Calculated properties

| Compound | Symmetry | Functional | Mean distance from the Hf site to its 10 nearest neighbours [Å] |
|---|---|---|---|
| HfNiSi4 | P2/c | GGA-PBEsol | 2.757 |